Computed values

| crystal | symmetry | system | theory | result |
|---|---|---|---|---|
| monoclinic MnCrF5 | C2/c, monoclinic | - | r²SCAN+U | modulus of rigidity 37 GPa; Young's modulus 96 GPa |
| Hf2Pd | I4/mmm | (107) surface | r²SCAN | E_vac − E_F 3.78 eV |